First-principles data

TlF [Pbcm] by vdW-DF-cx → theoretical monolayer E_g,dir − E_g 0.00 eV, IP of the freestanding monolayer 5.86 eV, ΔE_vac across an isolated layer 0.00 eV, theoretical band gap increase from bulk to freestanding monolayer 0.77 eV, total magnetic moment per area of an isolated single layer 0 μB per nm²
YTeBr [Pmmn] by r²SCAN+D4 → theoretical monolayer E_g,dir − E_g 0.19 eV, IP of the freestanding monolayer 5.76 eV, ΔE_vac across an isolated layer 0.00 eV, theoretical band gap increase from bulk to freestanding monolayer 0.10 eV, total magnetic moment per area of an isolated single layer 0 μB per nm²
AuBr [P42/ncm] by r²SCAN+rVV10 → theoretical monolayer E_g,dir − E_g 0.00 eV, IP of the freestanding monolayer 5.54 eV, ΔE_vac across an isolated layer 0.00 eV, theoretical band gap increase from bulk to freestanding monolayer 0.50 eV, total magnetic moment per area of an isolated single layer 0 μB per nm²
MgIBr [P-3m1] by r²SCAN+rVV10 → theoretical monolayer E_g,dir − E_g 0.00 eV, IP of the freestanding monolayer 6.49 eV, ΔE_vac across an isolated layer 0.00 eV, theoretical band gap increase from bulk to freestanding monolayer 0.41 eV, total magnetic moment per area of an isolated single layer 0 μB per nm²
BiSCl [P-3m1] by r²SCAN+rVV10 → theoretical monolayer E_g,dir − E_g 0.33 eV, IP of the freestanding monolayer 7.08 eV, ΔE_vac across an isolated layer 0.28 eV, theoretical band gap increase from bulk to freestanding monolayer 0.64 eV, total magnetic moment per area of an isolated single layer 0 μB per nm²
Si2O3Cl2 [C2] by optB86b-vdW → theoretical monolayer E_g,dir − E_g 0.00 eV, IP of the freestanding monolayer 8.35 eV, ΔE_vac across an isolated layer 0.00 eV, theoretical band gap increase from bulk to freestanding monolayer 0.36 eV, total magnetic moment per area of an isolated single layer 0 μB per nm²
CuI [P4/nmm] by r²SCAN+D4 → theoretical monolayer E_g,dir − E_g 0.00 eV, IP of the freestanding monolayer 4.90 eV, ΔE_vac across an isolated layer 0.00 eV, theoretical band gap increase from bulk to freestanding monolayer 0.56 eV, total magnetic moment per area of an isolated single layer 0 μB per nm²
LuTeCl [C2/m] by vdW-DF-cx → theoretical monolayer E_g,dir − E_g 0.00 eV, IP of the freestanding monolayer 5.63 eV, ΔE_vac across an isolated layer 0.00 eV, theoretical band gap increase from bulk to freestanding monolayer 0.12 eV, total magnetic moment per area of an isolated single layer 0 μB per nm²